First-principles data

r2SCAN run on Ti₂GeO₂ in Pmmn, No. 59 finished: volume per atom = 12 Å³/atom
r²SCAN+rVV10 run on WSbO₅ in I4̄m2, No. 119 finished: magnetic moment = 0.0 μB/atom
r2SCAN run on HgLiNaO₂ in Cccm, No. 66 finished: shear modulus of elasticity = 11 GPa, Young's modulus of elasticity = 31 GPa
PBEsol run on ZrFeBi in F-43m finished: formation enthalpy = -0.2 eV atom⁻¹
r2SCAN run on Mo₅N₆ in P6₃/mcm, No. 193 finished: magnetic moment = 0.0 μB/atom
r2SCAN run on AgAlO₂ (silver aluminium oxide) in C2/m, No. 12 finished: theoretical lowest direct bandgap = 1.79 eV
r²SCAN+rVV10 run on rutile titanium(IV) oxide in P4₂/mnm, No. 136 finished: calculated density = 4.28 g/cm^3, cohesive energy = 6.91 eV atom⁻¹ [observed: density 4.2 g/cm³ (rutile, specific gravity), cohesive energy 6.6 eV per atom (rutile)]
r²SCAN+rVV10 run on Ti2VMoTe5 in I4mm finished: formation enthalpy = -0.4 eV atom⁻¹
r2SCAN run on W3Ru3Cd in Cm finished: E_hull (compound itself excluded from the hull) = 76 meV per atom, cohesive energy = 6.22 eV atom⁻¹, density of states at the Fermi level = 0.69 per eV per atom
r²SCAN+rVV10 run on NaNdO2 in I41/amd (remark: 4f moments left out) finished: magnetic moment = 0.0 μB/atom
r²SCAN+rVV10 run on YPtTiTe5 in P21/m finished: volume per atom = 28 Å³/atom
HSE06 run on Cr₂O₃ (chromium sesquioxide) in R3̄c, No. 167 finished: magnetic moment = 0.0 μB/atom
r²SCAN+rVV10 run on Sn₂YO₃F in Imm2, No. 44 finished: bulk modulus B0 = 61 GPa
r²SCAN+rVV10 run on MnRh3Sb4 in C2/m finished: calculated density = 9.07 g/cm^3, E_hull (compound itself excluded from the hull) = 59 meV per atom, cohesive energy = 4.47 eV atom⁻¹, density of states at the Fermi level = 0.43 per eV per atom
r²SCAN+U run on Y2NiFeO6 in P21/c finished: calculated density = 5.87 g/cm^3, E_hull (compound itself excluded from the hull) = 12 meV per atom, density of states at the Fermi level = 0.12 per eV per atom
r²SCAN+rVV10 run on Ti₆K₅Te₁₂ in Cm, No. 8 (remark: the magnetic order is undecided) finished: magnetic moment = 0.2 μB/atom